Simulation summary

Task: estimate the HSE06 result for C on N's site next to Ga on Al's site in wurtzite AlN [P63mc] (charge +1, spin 1, about C1 symmetry, nucleus: N with 4 Al at 1.86 to 1.91 Å, 3.07 Å from the atom with the most spin).
Answer: ¹⁴N isotropic hyperfine coupling constant 2.42 MHz, ¹⁴N dipolar HFCC A_dip (A∥ = A_iso + 2A_dip) 1.87 MHz, ¹⁴N quadrupole coupling constant e²qQ/h 0.44 MHz, ηQ 0.27, N↑ − N↓ in the atom's Voronoi cell 0.064 electrons and net s-electron spin within the atom's projector augmented-wave sphere 0.003 electrons